First-principles data

| Formula | Symmetry | Functional | Remark | ΔE_f [eV/atom] | experiment |
|---|---|---|---|---|---|
| InAlGa4Ni6 | I4/mmm | vdW-DF2 | doubtful: it includes the strain energy of another functional's geometry | -0.01 | - |
| MgSrK2P2 | P-4m2 | PET-MAD-S 1.6 (machine-learned potential) | - | -0.79 | - |
| ordered Cd0.2Zn0.8S0.8Te0.2 | R3m | AM05 | doubtful: it includes the strain energy of another functional's geometry | -0.57 | - |
| InCuNiHf | F-43m | PET-OMat-S (machine-learned potential) | - | -0.31 | - |
| MgAg2Sr2O2Se2 | I4/mmm | MACE-MPA-0+D3(BJ) (machine-learned potential) | - | -1.80 | - |
| lithium orthoniobate (Li3NbO4) | Imm2 | WC | - | -2.25 | - |
| ZrZn | Pm-3m | r2SCAN | - | -0.33 | - |
| Pb5Si2C | Cmm2 | r2SCAN | - | 0.48 | - |
| sodium aluminate (NaAlO2) | I-42d | mBEEF | - | -2.88 | NaAlO2 (Pna21): formation enthalpy -1137.3 kJ/mol (298 K) |
| PbGe2Si5 | R3m | PBEsol | - | 0.18 | - |
| Au2YAs2 | P-3m1 | PBEsol | - | -0.57 | - |
| Ta2MnVPt4 | Cmmm | LDA | doubtful: it includes the strain energy of another functional's geometry | -0.56 | - |
| Au4Mg3Ca | P4/mmm | r2SCAN | - | -0.63 | - |
| TiZrVSe6 | R3 | LDA | doubtful: it includes the strain energy of another functional's geometry | -1.01 | - |
| Mg5CaP4 | P-3m1 | r2SCAN | - | -0.96 | - |
| InAu9Sb2 | P-3m1 | MACE-MPA-0 (machine-learned potential) | - | 0.00 | - |